Q: What does GGA-PBEsol give for vacancy-mediated Be diffusion on the In sublattice in indium phosphide (InP) (path: the lowest for long-range travel, charge -4) (remark: the pair may not be bound)?
A: The diffusion energy barrier is 2.08 eV.

Q: What does r2SCAN meta-GGA give for Al at the Y position in cubic yttrium oxide (space group Ia3̄) (on Y bonded to 6 O at 2.28 Å on average, magnetization 1 μB per cell at charge +1 and 0 μB per cell at charge 0) (remark: the host also self-traps holes; such energies were too low in their lab check)?
A: The E_abs for hole photoemission to the valence band from q = +1 (vertical) is 1.22 eV.

Q: What does PBEsol on HSE06 geometries give for interstitial H (charge -1; 2.6 Å into the Si from the interface; nearest its centre are H at 0.0 Å, Si at 1.7 Å and Si at 2.4 Å) in a stack of Si(110) with an overlayer of SiO₂ (remark: atoms' shifts narrowly missed their lab check; one small model of the interface)?
A: The defect-induced initial-state Si 2p core-level shift for one atom 2.8 Å from the defect center is -0.32 eV, the defect-induced initial-state Si 2p core-level shift for one atom 2.9 Å from the defect center is -0.30 eV, the defect-induced initial-state Si 2p core-level shift for one atom 3.0 Å from the defect center is -0.31 eV, the defect-induced initial-state O 1s core-level shift for one atom 3.4 Å from the defect center is -0.90 eV, the defect-induced initial-state O 1s core-level shift for one atom 3.9 Å from the defect center is -0.36 eV and the defect-induced initial-state O 1s core-level shift for one atom 4.0 Å from the defect center is -0.37 eV.

Task: estimate the r²SCAN-D4//ωB97X-D3(BJ) result for the reactant complex of the gas-phase abstraction Sc(Me-amd)Cp2 + OH → Sc(CH3NC(CH2)NCH3)Cp2 + H2O (doublet; Me-amd: N,N'-dimethylacetamidinate) (remark: not checked against measurements).
Answer: ΔH_298 with respect to the isolated reactants -46.5 kJ/mol

Task: estimate the r²SCAN on HSE06 geometries result for Be at the Al position in sapphire (alumina) (charge 0, spin 1/2, about C1 symmetry, nucleus: Al with 6 O at 1.86 to 2.00 Å, 2.0 Å from the atom with the most spin) (remark: the isotropic part lacks core polarization).
Answer: ²⁷Al Fermi contact coupling A_iso -11.2 MHz and axial part b of the aluminum-27 hyperfine interaction (A∥ = A_iso + 2b) 0.68 MHz

Q: What does r2SCAN meta-GGA give for one impact of a neutral 35 eV Ar atom on fluorinated monoclinic HfO₂(1̄11) surface with 18.3 F atoms per nm² (impinging along the normal 0.1 Å from the top atom (F), path 0.08 Å from F raised 1.8 Å above the top and 0.69 Å from Hf at the top, 0 K substrate) (remark: not checked against measurements; one trajectory, not a mean)?
A: The lasting change in total energy on going from the undisturbed target and free incident particle to the relaxed target plus any departed particles at rest is 8.08 eV.

Task: estimate the r²SCAN+rVV10//rev-vdW-DF2 result for Si₂H₆ adsorbed on the Si-terminated (101̄2) face of NbSi₂ after preadsorption of 7.8 CH₃ species per nm² (slab area 1.53 × 10⁻¹⁴ cm² per cell) (remark: the same calculation in rev-vdW-DF2 missed its lab check on clean surfaces; the surface itself rearranges; an adsorbed state may be short-lived; it may split as it lands; may include a further rebuilding of the surface; it binds differently on the clean surface).
Answer: coverage-induced change in adsorption energy from the clean surface (positive if weaker) 0.73 eV

Task: estimate the RPBE//rev-vdW-DF2 result for Al(CH₃)₂Cl on the Al-terminated (110) surface of γ-TiAl bearing 6.6 I atoms per nm² (slab area 1.37 × 10⁻¹⁴ cm² per cell) (remark: the same calculation in rev-vdW-DF2 missed its lab check on clean surfaces; the surface itself rearranges; the layer rearranges into a higher form than its reference, and a lower one may exist; an adsorbed state may be short-lived; may include a further rebuilding of the surface).
Answer: adsorption energy ΔE_ads (exothermic negative) 0.16 eV

Task: estimate the rev-vdW-DF2 result for a 3-atom Sn cluster on 4H-SiC(0001), with one H on each top Si atom (lowest form found, unreacted with the surface) (remark: the same calculation in r2SCAN+rVV10 missed its lab check).
Answer: Eb/n relative to isolated adatoms (positive = attractive) 1.51 eV and single-atom removal energy, referenced to an isolated adatom on the surface 2.54 eV

Q: What does r²SCAN+rVV10 give for antipolar orthorhombic (Pbca) Hf₀.₅Zr₀.₅O₂ doped with 6.25 cat.% Ba, charge-compensated by oxygen vacancies on 3.12% of the O sites (in-plane cell vectors of the polar phase's (111) plane scaled by -2% biaxial strain, own orientation of lowest energy, one special quasi-random Hf₁₅Zr₁₅Ba₂O₆₂ cell) (remark: not checked against measurements)?
A: The ΔE relative to the polar Pca2_1 film is -38.3 meV per formula unit.

Task: estimate the binary-encounter-Bethe (BEB) theory on Hartree-Fock orbitals with an ωB97M-V threshold result for gaseous SnEt3 (name: triethyltin) (remark: this method missed its lab check).
Answer: maximum total electron ionization cross section σ_max 21.2 Å²

Task: estimate the r2SCAN meta-GGA result for a Zn atom (bonded to 3 O; to 4 O without the defect; 1.66 Å from the defect) at an O vacancy (charge 0; the missing O was bonded to 4 Zn; nearest metals Zn at 1.6 Å, Zn at 1.7 Å, Zn at 1.8 Å, Zn at 1.8 Å and Ga at 3.5 Å) in amorphous InGaZnO_x (In/Ga/Zn molar ratio 1/1/4) (remark: not checked against measurements; a learned potential made the glass; with the core hole its sign may differ).
Answer: initial-state Zn 1s core-level binding energy shift relative to the Zn average in the defect-free film 1.11 eV and ΔEB(Zn 1s, initial state) with respect to the same site in the defect-free cell 1.08 eV

Q: What does r²SCAN+rVV10 with HSE06 band edges give for Si at the As position in ordered AlSb₀.₅As₀.₅ (space group P4̄m2) (alloy with ordered site occupancies, growth conditions best suited to forming the defect, μ_Si − μ_Si(elemental) = 0 eV, μ_As − μ_As(elemental) = -1.22 eV) (remark: not checked against measurements)?
A: The E_f(q = 0, EF = E_VBM) is 1.14 eV, the E_f(q = -1, EF = E_VBM) is 1.25 eV and the defect formation energy E^f for a mid-gap Fermi level is 0.58 eV.

Q: What does optB86b-vdW on r²SCAN geometries give for vacancy-assisted Li migration in hafnium carbide (HfC) (space group Fm3̄m) (substituting for Hf, as a complex with a vacant Hf site) (remark: not checked against measurements; activation energies built on it missed their lab check)?
A: The activation energy for migration in three dimensions is 4.78 eV and the maximum saddle-point energy of the dopant-moving jumps, with the lowest dopant–vacancy pair as zero is 1.96 eV.

Task: estimate the HSE06 on r²SCAN geometries result for an O atom (bonded to 2 Ga and 1 Zn; 2.90 Å from the defect) at an O vacancy (charge +2; the missing O was bonded to 1 Ga and 2 Zn; nearest metals Zn at 2.2 Å, Ga at 2.7 Å, Zn at 2.8 Å, Zn at 3.0 Å and Ga at 3.5 Å) in a-InGaZnO₄ model prepared by cooling at 3 K/ps (remark: such values missed their lab check; a learned potential made the glass; includes a lasting rearrangement of the glass).
Answer: ¹⁷O quadrupole coupling constant (C_Q) 5.13 MHz

Task: estimate the RPBE ΔSCF on r²SCAN+rVV10 geometries result for a Ti atom (bonded to 4 O, and to 2 Si of the surface) of intact adsorbed Ti(OiPr)4 on bare (001) surface of C54-TiSi₂ (0.64 nm⁻² coverage) (remark: not checked against measurements; the thin slab distorts; the surface is metastable, as it has a lower form; less sure for a transition metal in a compound).
Answer: core-level Ti 2p3/2 binding-energy shift (relative to Ti bonded to 4 O in gaseous Ti(OiPr)4, after adding the adsorbate-free surface's work function) -3.10 eV

Q: What does TASK give for V_N near the interface of coherently strained Al₀.₅Ga₀.₅N on GaN(0001) (d = 6.1 Å from interface 2 into GaN, (0001̄) N-face of GaN abutting Al₀.₅Ga₀.₅N, NN: 4 Ga) (remark: one site in one model; the same calculation in HSE06 missed its lab check)?
A: The U_eff = E(q+1) + E(q−1) − 2E(q) at q = +2 is -0.18 eV, the U_eff = E(q+1) + E(q−1) − 2E(q) at q = +1 is 2.80 eV and the U_eff = E(q+1) + E(q−1) − 2E(q) at q = 0 is 0.04 eV.

Q: What does HSE06 (partly with r²SCAN force constants) + T-matrix and Boltzmann transport give for Pb at the In position in indium arsenide (InAs) (q = +1, defect density 1×10²⁰ cm⁻³, without phonon-carrier scattering) (remark: the same calculation in r2SCAN missed its lab check on dopants that give free carriers)?
A: The phonon thermal conductivity at 300 K with the defect's mass mismatch but unchanged force constants is 18.7 W m-1 K-1.

Task: estimate the HSE06 on r²SCAN geometries result for zirconia (ZrO₂) (space group P2₁/c) (baddeleyite-type, a < b < c setting, β = 99°, fully relaxed uniaxial tension in the [100] direction) (remark: the same calculation in r2SCAN missed its lab check; the functionals may not fail in the same way).
Answer: ideal tensile strength estimated at the r2SCAN peak strain 26.5 GPa

Q: What does PBEsol on HSE06 geometries give for Mn at the La position in A-type lanthanum oxide (charge -1, spin 5/2, about C3v symmetry, nucleus: La with 7 O at 2.39 to 2.73 Å, 5.83 Å from the atom with the most spin, mean of 3 alike)?
A: The atomic spin population (Voronoi partitioning) is 0.001 electrons.

Task: estimate the rev-vdW-DF2 result for the reaction Ir(EtCp)(chd)* → Ir(cyclo[CH2CHCHCHCHCH])(EtCp)* + H* on Ir(111) precovered with 1.2 (EtCp) per nm² (1.61 nm² cell, chd: 1,3-cyclohexadiene) (remark: this method missed its lab check on clean surfaces' barriers; any barrier to entering the layer is left out).
Answer: apparent activation energy relative to the gas-phase reactant -0.32 eV

Task: estimate the rev-vdW-DF2 result for AlH(CH₃) on η2-CuAl(001) with mixed Al/Cu termination (cell axes ordered b < c < a).
Answer: adsorbate net charge from Bader charge analysis 0.09 e, work function change upon adsorption at one adsorbate per 1.23 nm² 0.16 eV and ω_max of the adsorbate (harmonic) 3018 cm-1

Q: What does r²SCAN+rVV10 give for an O dangling bond (backed by three Hf) near the interface of amorphous HfO₂ on monolayer WS₂ (1.8 Å into the amorphous HfO2 from interface 1, total charge 0, reaction: O-H + H′2 → O-H′ + HH′) (remark: one path at one site in one model; an end point may not be fully relaxed; not checked against measurements)?
A: The initial-state energy relative to the isolated neutral passivated site and gas-phase H₂ is -0.04 eV.

Task: estimate the optB88-vdW//rev-vdW-DF2 result for NH₂ on the (0001) surface of ruthenium precovered with 5.9 CH₃ species per nm² (slab area 1.02 × 10⁻¹⁴ cm² per cell) (remark: the same calculation in rev-vdW-DF2 missed its lab check on clean surfaces).
Answer: E_form using NH₃ gas and H₂ gas as references -0.62 eV and coverage-induced change in adsorption energy from the clean surface (positive if weaker) 0.11 eV